Computed values

| compound | symmetry | method | result |
|---|---|---|---|
| Ti2WSi2(211) surface | P4/mbm | GGA-PBEsol | surface energy per unit area 2.4 J m⁻² |
| Bi5TiNbWO15 | C2 | HSE06 | calculated energy gap 3.1 eV |
| Ba7SrW8O32 | I-4 | B3LYP | calculated energy gap 6.6 eV |
| Er4C2O | R-3m | r2SCAN+D4 | sliding energy barrier 6.44 meV Å⁻²; interlayer sliding barrier (at the harder gap if there are two) 6.44 meV Å⁻² |